formula, symmetry, functional, result
Ra2ZrSnO6, Fm-3m, DFT-r2SCAN, O 2p PDOS per atom integrated over occupied states 5.1; DOS-weighted average of E − E_VBM over occupied O 2p states -1.55 eV
Rb2Al(IO3)6, R-3, DFT-r2SCAN, O 2p PDOS per atom integrated over occupied states 4.9; occupied O 2p band center relative to the Fermi level -2.26 eV